Simulation summary

monoclinic ordered Sn$_{0.25}$Ge$_{0.75}$S in Pm by r²SCAN and r²SCAN+rVV10 => RI for light linearly polarised in the direction θ = 75° (from z), φ = 180° (from x) 3.252, RI for light linearly polarised in the direction θ = 15° (from z), φ = 0° (from x) 3.396, refractive index n$_b$ (E ∥ b) 3.429
chalcopyrite copper aluminum diselenide by r²SCAN => n (E ⊥ c) 2.643, refractive index for light polarized along the c axis 2.630 [experiment: refractive index = 2.656 (at 600 nm, in the basal plane), refractive index = 2.4734 (at 2000 nm, along c)]
triclinic SrIn(BF$_4$)F$_2$ in P1 by r²SCAN => RI for light linearly polarised in the direction θ = 26° (from z), φ = −96° (from x) 1.520, RI for light linearly polarised in the direction θ = 66° (from z), φ = 59° (from x) 1.534, RI for light linearly polarised in the direction θ = 80° (from z), φ = 153° (from x) 1.569
trigonal WMo$_2$S$_6$ in P3m1 by r²SCAN => n (E ⊥ c) 3.709, refractive index for light polarized along the c axis 2.227
rhombohedral Ta$_2$Ru$_3$Sn$_2$ in R3m by r²SCAN => n (E ⊥ c) 5.020, refractive index for light polarized along the c axis 4.864
MgZnSe2 in Cm by r²SCAN and r²SCAN+rVV10 => RI for light linearly polarised in the direction θ = 5° (from z), φ = 0° (from x) 2.262, RI for light linearly polarised in the direction θ = 85° (from z), φ = 180° (from x) 2.280, refractive index n$_b$ (E ∥ b) 2.295
TeF4 in P212121 by r²SCAN and r²SCAN+rVV10 => index of refraction for a-polarized light 1.580, refractive index n$_b$ (E ∥ b) 1.706, refractive index for light polarized along the c axis 1.642
Ba2MgSb2 in Cmc21 by r²SCAN and r²SCAN+rVV10 => index of refraction for a-polarized light 2.993, refractive index n$_b$ (E ∥ b) 2.879, refractive index for light polarized along the c axis 2.955
Al2GeO4 in Ama2 by r²SCAN => index of refraction for a-polarized light 1.773, refractive index n$_b$ (E ∥ b) 1.703, refractive index for light polarized along the c axis 1.816
rhombohedral SrCaTeSe in R3m by r²SCAN and r²SCAN+rVV10 => n (E ⊥ c) 2.317, refractive index for light polarized along the c axis 2.306
hexagonal ZrS$_2$ (zirconium disulfide) in P6$_3$mc by r²SCAN and r²SCAN+rVV10 => n (E ⊥ c) 3.070, refractive index for light polarized along the c axis 2.178 [experiment: ZrS2 (P-3m1): refractive index = 3.14 (in the basal plane), refractive index = 1.74 (along c)]
hexagonal barium bromide by r²SCAN and r²SCAN+rVV10 => n (E ⊥ c) 1.882, refractive index for light polarized along the c axis 1.857 [experiment: BaBr2 (Pnma): refractive index = 1.75 (single value), refractive index = 1.793 (at 589 nm)]
tetragonal Al$_2$CTe in I$\bar{4}$2d by r²SCAN => n (E ⊥ c) 2.939, refractive index for light polarized along the c axis 2.800
monoclinic CaZrGe$_2$O$_7$ in C2 by r²SCAN => RI for light linearly polarised in the direction θ = 28° (from z), φ = 180° (from x) 1.833, refractive index n$_b$ (E ∥ b) 1.849, RI for light linearly polarised in the direction θ = 62° (from z), φ = 0° (from x) 1.866
trigonal W$_3$MoSe$_6$S$_2$ in P3m1 by r²SCAN => n (E ⊥ c) 3.821, refractive index for light polarized along the c axis 2.490
KNdSiS4 in P21 by r²SCAN and r²SCAN+rVV10 => RI for light linearly polarised in the direction θ = 3° (from z), φ = 0° (from x) 1.940, refractive index n$_b$ (E ∥ b) 2.142, RI for light linearly polarised in the direction θ = 87° (from z), φ = 180° (from x) 2.198